Computed values

* SnPd₂Pt₂, film, in (100) orientation,, ~9 Å thick ({100} of the parent tetragonal lattice), outermost Pd replaced by Ni: vdW-DF-C09 net spin moment 0.09 Bohr magnetons per atom
* In₃Ti₄, film, in (0001) orientation,, ~12 Å slab cut parallel to {0001} of the hexagonal parent structure, with Mg occupying the outermost In sites: DFT (r2SCAN) (remark: doubtful) net spin moment 0.57 Bohr magnetons per atom
* Co2Pd3Ni (P3m1), (11-20) surface, 3.9 Å film: DFT (r2SCAN) net spin moment 1.00 Bohr magnetons per atom
* NiCo₈Cu₂ (#12): HSE03 net spin moment 1.47 Bohr magnetons per atom
* (110)-oriented Ga₂MnO₄ surface (#12), film thickness 11.5 Å: DFT-LDA (remark: not the ground state) net spin moment 0.71 Bohr magnetons per atom
* FeMoBaP₂ (#119): DFT (r2SCAN) net spin moment 0.49 Bohr magnetons per atom
* EuPtGe3 (I4mm), (100) surface, 8.9 Å film: DFT (PBEsol) net spin moment 1.36 Bohr magnetons per atom
* (010)-oriented Fe₃Si₄ surface (#12), film thickness 7.2 Å: DFT (r2SCAN) net spin moment 0.90 Bohr magnetons per atom
* NbFeGe (Pnma), (001) surface, 10.5 Å film: DFT (PBEsol) (remark: doubtful) net spin moment 0.33 Bohr magnetons per atom
* Pd2Ni (C2/m), (100) surface, 9.8 Å film: TASK net spin moment 0.51 Bohr magnetons per atom
* LaTa2Fe3 (P4/mmm), (110) surface, 6.4 Å film: DFT (PBEsol) net spin moment 0.36 Bohr magnetons per atom
* Rh3Ni (Pm-3m), (111) surface, 8.6 Å film: DFT-LDA (remark: doubtful) net spin moment 0.36 Bohr magnetons per atom
* Ga₂PtCa, film, in (010) orientation,, approximately 10 Å thick, with Eu on the outermost Ca sites: PBEsol+SOC net spin moment 0.87 Bohr magnetons per atom
* Co3Ni8 (C2/m): DFT-LDA net spin moment 0.89 Bohr magnetons per atom
* (100)-oriented Zn₂Co₅Fe surface (#139), film thickness 3.9 Å: DFT (r2SCAN) net spin moment 1.45 Bohr magnetons per atom
* NiCo₄, film, in (110) orientation,, roughly 8 Å in thickness, corresponding to a {210} face of the cubic parent: DFT (r2SCAN) net spin moment 1.66 Bohr magnetons per atom
* LiTiSi2O6 (C2/c): hybrid DFT (HSE06) net spin moment 0.10 Bohr magnetons per atom
* Ag₄NdLa₂Mg₄ (#71): DFT (r2SCAN) net spin moment 0.36 Bohr magnetons per atom
* (110)-oriented GaRhFeRu surface (#216), film thickness 8.4 Å: DFT (PBEsol) net spin moment 0.92 Bohr magnetons per atom
* lukechangite Ce₂Na₃C₄O₁₂F: DFT (PBEsol) net spin moment 0.09 Bohr magnetons per atom
* Cr₂TiTe₂S₄ (#8): hybrid DFT (HSE06) net spin moment 0.56 Bohr magnetons per atom
* PdCo (#187): GAM net spin moment 1.10 Bohr magnetons per atom; vs experimental value: PdCo (Fm-3m): saturation moment per atom 1.16 μB (extrapolated to 0 K and infinite field, magnetic induction)
* Pt₂NiCo₂₁ (#71): DFT (PBEsol) net spin moment 1.48 Bohr magnetons per atom
* Tb₂O₂Te (#139): DFT (r2SCAN) net spin moment 2.40 Bohr magnetons per atom